First-principles data

| compound | space group | case | theory | remark | result |
|---|---|---|---|---|---|
| hexagonal TiRuAl<sub>2</sub> | #187 | - | r²SCAN | - | incompressibility 149 GPa |
| orthorhombic K<sub>2</sub>Pt<sub>3</sub>Se<sub>4</sub> | #69 | - | rev-vdW-DF2 | - | volume 26.0 Å³/atom |
| ordered Cs$_{0.5}$Rb$_{0.5}$SbF$_{4}$ | C2 | - | SevenNet-l3i5+D3(BJ) (machine-learned potential) | doubtful: it relaxed to a cell whose proportions differ from the given one's by over 8% | formation enthalpy -2.64 eV per atom |
| rhombohedral SrPd | #166 | lattice fixed to that of SrCu | PBEsol | - | frequency of the lowest Γ-point optical mode (negative values denote imaginary frequencies) 76.94 cm⁻¹ |